First-principles data

| Crystal | Space group | Case | Functional | Elastic shear modulus [GPa] | Young modulus [GPa] |
|---|---|---|---|---|---|
| KLuSe₂ | I4₁/amd, No. 141 | spin polarization neglected | r2SCAN | 21 | 54 |
| Na₂AgBi | Cmme, No. 67 | - | r2SCAN+rVV10 | 12 | 32 |
| NaLiBe2N2 | I4/mcm | - | r2SCAN+rVV10 | 42 | 111 |
| K2Mo4O13 | P-1 | - | r2SCAN+rVV10 | 17 | 45 |
| HoOF | R-3m | - | r2SCAN+rVV10 | 76 | 198 |
| CuCo₂O₄ | Fd3̄m, No. 227 | - | PBE | 52 | 145 |
| ZrNi₄Sn | F4̄3m, No. 216 | - | r2SCAN | 71 | 187 |
| CsCaNi₄As₄ | P4/mmm, No. 123 | - | r2SCAN | 27 | 70 |
| ThCoAl | P-62m | - | r2SCAN | 47 | 124 |
| MgZr2Cu3 | P-3m1 | - | PBE | 38 | 102 |
| PaAl3 | Pm-3m | - | r2SCAN | 67 | 165 |
| γ-GeSi₂N₄ | - | - | PBE | 211 | 499 |